First-principles data

| Formula | Symmetry | Case | Functional | Remark | Result |
|---|---|---|---|---|---|
| W4MoGe5Si5 | P1 | Al substituting for Ge (next to 2 Ge, 3 Si and 5 W), 1 in 10 | DFT (PBEsol) | - | substitution energy E_sub -0.5 eV |
| NiCo2Fe | P4mm | (110) face, thickness t = 7.0 Å | BEEF-vdW | - | computed energy band gap 0.0 eV |
| ZnPd5 | P-62m | - | r2SCAN+D3(BJ) | - | cell volume per atom 14 Å^3/atom |
| AlZn3Ca2 | P6_3/mmc | - | r2SCAN+D4 | - | cell volume per atom 20 Å^3/atom |
| YbNi4P2 | P42/mnm | (001) surface, 8.8 Å film | MACE-MPA-0 (machine-learned potential) | - | surface formation energy 1.8 J m⁻² |
| AuPdCa2 | Fm-3m | (110) face, thickness t = 7.5 Å | HSE06 hybrid DFT | doubtful: it includes the strain energy of another functional's geometry | surface formation energy 0.7 J m⁻² |
| MnTlAsI6 | P312 | (11-20) face, thickness t = 3.7 Å | DFT (PBEsol) | - | E_vac − E_CBM 4.3 eV |
| Al10Cu3Ru2 | P-1 | neutral antisite Al on the Cu sublattice (site 2 of 2), 30 atoms per supercell | MVS | - | density of states within about 0.4 eV of the Fermi energy 0.354 states/eV per atom |